Computed values

According to rev-vdW-DF2, a neutral B vacancy (VB) in BN in Fmm2, #42 ((010) biaxial strain ε = +0.75%, 24-atom cell, B-rich limit) has a formation energy E_f of 9.94 eV. According to DFT (PBEsol), a neutral O vacancy in α-quartz GeO2 in P3121 (27-atom cell, Ge-rich) has a formation energy E_f of 0.69 eV. At the DFT (PBE) level, neutral antisite Cu on the Li sublattice (CuLi) in LiCuIn2Se4 in I-4, #82 (32 atoms per supercell, pure elements as reference) (remark: doubtful: it includes the strain energy of another functional's geometry) shows a formation energy E_f of 1.94 eV. According to DFT-LDA, neutral antisite Ru on the Te sublattice (RuTe) in pyrite-type RuTe2 (supercell of 24 atoms, under tellurium-rich conditions) (remark: doubtful: it includes the strain energy of another functional's geometry) has a formation energy E_f of 4.66 eV. According to PET-OMat-S+D3(BJ) (machine-learned potential), a neutral H vacancy in LuSH in P4/nmm (24-atom cell, from the pure elements) has a formation energy E_f of 1.35 eV. At the PW91 level, a neutral Ge vacancy (VGe) (site 2 of 2) in GeSi2C2Sn in P3m1, #156 (48 atoms per supercell, pure elements as reference) (remark: doubtful: it includes the strain energy of another functional's geometry) shows a formation energy E_f of -1.76 eV. According to vdW-DF-C09, a neutral Mn vacancy (VMn) in L10 MnGa (supercell of 32 atoms, under gallium-rich conditions) (remark: doubtful: it includes the strain energy of another functional's geometry) has a formation energy E_f of 0.57 eV. At the MACE-MPA-0 (machine-learned potential) level, a neutral K vacancy (VK) in KHgSb in P63/mmc, #194 (24 atoms per supercell, pure elements as reference) shows a formation energy E_f of 1.54 eV. At the PET-MAD-S 1.6+D3(BJ) (machine-learned potential) level, a neutral Mg vacancy (VMg) in MgH2MoO5 in P-1, #2 (36 atoms per supercell, pure elements as reference) shows a formation energy E_f of 9.11 eV. According to PBE+D3(BJ), a neutral Br vacancy (VBr) in SbSBr in Pnma, #62 (24 atoms per supercell, pure elements as reference) has a formation energy E_f of 2.49 eV. At the DFT (PBE) level, neutral antisite Sb on the Ga sublattice (SbGa) in GaSb in I-4m2, #119 (supercell of 32 atoms, under gallium-rich conditions) shows a formation energy E_f of 0.22 eV. According to r2SCAN meta-GGA, neutral Cu at an interstitial site (Cu_i) in InN in F-43m, #216 (supercell of 32 atoms, under nitrogen-rich conditions) (remark: doubtful) has a formation energy E_f of 2.56 eV. At the PBEsol+D3(BJ) level, neutral antisite As on the Ga sublattice (AsGa) (site 3 of 4) in Ga2AlPAs2 in Pm, #6 (24 atoms per supercell, pure elements as reference) (remark: doubtful: it includes the strain energy of another functional's geometry) shows a formation energy E_f of 2.10 eV. At the DFT-LDA level, a neutral Zr vacancy in ZrBr3 in P63/mcm (24-atom cell, Zr-rich) (remark: doubtful: it includes the strain energy of another functional's geometry) shows a formation energy E_f of 1.75 eV. At the optB88-vdW level, a neutral Te interstitial in Mo4STe7 in P3m1 (36-atom cell, from the pure elements) (remark: doubtful: it includes the strain energy of another functional's geometry) shows a formation energy E_f of 2.63 eV. According to DFT (PBE), a neutral S vacancy (VS) (site 1 of 3) in a sheet of Sn2PtS3Se3 (27 atoms per supercell, pure elements as reference) has a formation energy E_f of 1.64 eV.